Computed values

α-GaLiO2
functional: r2SCAN meta-GGA
G: 88 GPa
Young's modulus: 218 GPa

MgHgS2HCl in P2_1/m, monoclinic
functional: HSE06+D3
calculated smallest direct gap: 2.48 eV
calculated band gap with SOC: 2.49 eV
calculated density: 4.45 g/cm³
energy relative to the most stable decomposition products: 67 meV/atom

BPS3 in R-3, rhombohedral
functional: HSE06 hybrid DFT
calculated smallest direct gap: 4.08 eV

NaMg4Al in P-6m2
functional: r2SCAN+rVV10
bulk modulus B_0: 34 GPa

(0001) PtBaSb surface in P-6m2, hexagonal
functional: r2SCAN meta-GGA
WF: 1.41 eV

OsHgO4 in Cmmm, orthorhombic
functional: r2SCAN meta-GGA
calculated density: 9.34 g/cm³
energy relative to the most stable decomposition products: 72 meV/atom
cohesive energy: 4.13 eV/atom

Li3TeF in Pm-3m, cubic
functional: r2SCAN meta-GGA
magnetic moment per atom: 0.00 μB per atom

AuIr4Os4Co in P-3m1, trigonal
functional: r2SCAN meta-GGA
atomic volume: 14.2 Å³ per atom

Ba3Mo2O9 in R-3c
functional: r2SCAN+U
magnetic moment per atom: 0.00 μB per atom

(100) Mg16Ca7GeF48 surface in C2, monoclinic
functional: r2SCAN meta-GGA
surface energy per unit area: 0.95 J m⁻²

AlBa3O3NHF in P2_12_12_1, orthorhombic
functional: r2SCAN+rVV10
calculated VBM–CBM gap: 4.05 eV

Cu3PSe2S2 in C2, monoclinic
functional: r2SCAN meta-GGA
magnetic moment per atom: 0.00 μB per atom

Ba2ZnB2O6 in C2/m, monoclinic
functional: HSE06 hybrid DFT
calculated VBM–CBM gap: 5.57 eV

Sr4As2Se in I-42d, tetragonal
functional: HSE06 hybrid DFT
calculated VBM–CBM gap: 2.13 eV

Nd4O5Se in P-3m1, trigonal
functional: HSE06 hybrid DFT
remark: 4f levels left out
calculated smallest direct gap: 3.65 eV

ordered Sn0.0625Ge0.25Si0.6875 in F-43m, cubic
functional: HSE06 hybrid DFT
calculated VBM–CBM gap: 0.80 eV

(001) Zn15SnC16N32 surface in C2, monoclinic
functional: r2SCAN meta-GGA
surface energy per unit area: 0.64 J m⁻²

langasite-type Ga2Sr3Ge4O14
functional: r2SCAN meta-GGA
magnetic moment per atom: 0.00 μB per atom

Ru2TiGe in P4/mmm
functional: HSE06 hybrid DFT
magnetic moment per atom: 0.00 μB per atom

AgTlF2 in R-3m, rhombohedral
functional: HSE06 hybrid DFT
calculated VBM–CBM gap: 2.49 eV

PdCuSi2O6 in Pmna, orthorhombic
functional: r2SCAN+U+rVV10
atomic volume: 11.7 Å³ per atom

TaNS in P2_13, cubic
functional: r2SCAN+rVV10
G: 78 GPa
Young's modulus: 206 GPa

(01-12) 3R-InAgO2 surface
functional: r2SCAN meta-GGA
remark: on (01−12), next to In and O
r2SCAN activation energy for dissociation of adsorbed H2: 0.67 eV
r²SCAN barrier height E_b for dissociative chemisorption of gaseous H2: 0.58 eV
energy of the H2 dissociation transition state with the r2SCAN functional: 0.58 eV

(07-72) Ru6WTi7 surface in R-3, rhombohedral
functional: r2SCAN meta-GGA
surface energy per unit area: 2.99 J m⁻²